At the G₀W₀@r2SCAN (with r2SCAN's spin-orbit coupling added) level, K$_{2}$AgSb (space group Cmcm) shows a calculated minimum direct gap minus fundamental gap from G0W0 with spin-orbit coupling of 0.22 eV.